Calculated properties

HSE run on β-Si3N4, Mn_Si, charge +1, spin 1, about Cs symmetry, nucleus: N with 1 Mn at 1.77 Å and 2 Si at 1.77 Å, 1.77 Å from the atom with the most spin finished: isotropic hyperfine parameter A_iso of ¹⁴N = -5.50 MHz, ¹⁴N anisotropic hyperfine constant b (A∥ = a + 2b) = -1.67 MHz, ¹⁴N NQCC = -1.57 MHz, electric field gradient asymmetry parameter = 0.89, atomic spin population (Voronoi partitioning) = -0.004 electrons, integrated s spin density inside the atomic PAW sphere = -0.004 electrons